Simulation summary

compound, case, functional, remark, result
non-crystalline sp² BN, "reaction B-N + H2S → B-SH + H-N of one molecule with one B-N bond, at the transition state for one representative 1.51 Å B–N bond, attacked B coordinated by 3 N, leaving N by 3 B at 102° and 125° to that bond", r2SCAN+rVV10, the glass is a bond-switching model; the highest of 3 saddles; a higher saddle may lie on the way, Bader charge of the attacked B 2.05 e; Bader charge of the leaving N -1.91 e; Bader charge of the molecule's S -0.49 e; Bader charge of the transferred H 0.43 e
amorphous SiBCN network in which 8% of the atoms are hydrogen (simulation cell Si28B24N54C8H10), "reaction B-N + HBr → B-Br + H-N of one molecule with one B-N bond, at one 1.46 Å bond picked for a low transition state, with the attacked B bonded to 2 N and 1 C, and the leaving N to 1 B and 2 Si at angles of 109° and 114° to the bond, in the product", r2SCAN+rVV10, the glass is a bond-switching model; the molecule falls apart with no barrier; the attacked bond doesn't fully break, Bader charge of the attacked B 1.99 e; Bader charge of the leaving N -2.05 e; Bader charge of the molecule's Br -0.62 e; Bader charge of the transferred H 0.48 e